Computed values

| crystal | space group | case | functional | result | experiment |
|---|---|---|---|---|---|
| MgO2Zn | Pmn21 | neutral Zn vacancy defect (v_Zn), 32-atom supercell under +0.8% (001) biaxial strain ({0001} of the parent hexagonal lattice) | DFT (PBEsol) | total spin magnetic moment of the cell 2 μ_B; maximum spin magnetic moment on a single atom 0.283 μ_B | - |
| (11-20) CoFePt surface | P3m1 | t_film = 6.6 Å | CHGNet 0.3.0 (machine-learned potential) | surface formation energy 1.25 J/m^2 | - |
| (001) diiron silicide surface | I4/mmm | t_film = 4.4 Å | DFT (r2SCAN) | net magnetization 1.60 μB per atom | - |
| zinc-blende SiGe | F-43m | (110) surface, 17.8 Å film, hydrogen-capped | DFT-LDA | EA 3.80 eV | - |
| (110) zinc-blende indium phosphide surface | - | t_film = 12.5 Å | DFT (PBEsol) | surface formation energy 0.68 J/m^2 | surface energy 0.86 J/m² ((110) face, fracture surface energy) |
| (100) O6SnSr2Ti surface | I4/m | t_film = 5.6 Å | DFT (PBE) | EA 2.46 eV | - |
| LuNbO4 | P2/c | - | DFT (PBE) | conduction-band effective mass 2.44 m_e | - |
| fluorite-type platinum dialuminide | - | neutral interstitial Pt (Pt_i), 48-site supercell, μ_Al at the Al-rich limit | DFT (PBEsol) | ΔE_f 1.07 eV | - |